First-principles data

formula  symmetry  theory  modulus of elasticity in shear [GPa]  modulus of elasticity [GPa]
ordered Hf<sub>0.75</sub>Zr<sub>0.25</sub>O<sub>2</sub>  P-42m  r²SCAN  63  170
Li<sub>5</sub>Mg<sub>5</sub>Ga<sub>2</sub>  C2/m  r²SCAN  24  58
Y<sub>4</sub>C<sub>3</sub>  I-43d  r²SCAN  28  76
CaFe2O4-type BaGd<sub>2</sub>O<sub>4</sub>  -  r²SCAN  57  148
Y<sub>5</sub>Bi<sub>4</sub>S  R-3m  GGA-PBEsol  36  91
LuAgV2Te4  P21/m  r²SCAN  27  68
Lu<sub>2</sub>MoO<sub>6</sub>  P2/c  r2SCAN+U  80  209
Sc<sub>2</sub>MgB<sub>6</sub>  Pmma  r²SCAN  179  405
Ba<sub>11</sub>InSb<sub>2</sub>As<sub>7</sub>  Iba2  r2SCAN+rVV10  21  51
GeB<sub>3</sub>  Imma  r²SCAN  132  308
Li<sub>2</sub>Ta<sub>2</sub>TeO<sub>9</sub>  R3c  r²SCAN  117  286
BiGeTe3  P-31m  r2SCAN+rVV10  13  33
Er<sub>2</sub>CoB<sub>6</sub>  P4/mbm  r²SCAN  163  380
MgTi<sub>2</sub>WN<sub>4</sub>  P6<sub>3</sub>/mmc  GGA-PBEsol  143  365
K<sub>4</sub>CuIn<sub>5</sub>Se<sub>10</sub>  I-4  r2SCAN+rVV10  11  29
Er2VO5  Pnma  r2SCAN+U  76  195